Calculated properties

Nb6Mo5Al (space group C2/m), neutral Nb vacancy (next to 1 Al, 7 Mo and 6 Nb), relative to the pure elements, supercell of 24 atoms by HSE06 (remark: doubtful: it includes the strain energy of another functional's geometry) => defect formation energy 5.01 eV